Computed values

half-Heusler TiIrAs [F-43m]
functional: DFT-r2SCAN
remark: signs depend on the cell's orientation
piezoelectric strain coefficient d14: -4.8 pC/N

Cs3Pb2(CO3)3I [#12]
functional: DFT-r2SCAN
remark: without LO-TO splitting
highest optical phonon frequency at Γ: 1489 1/cm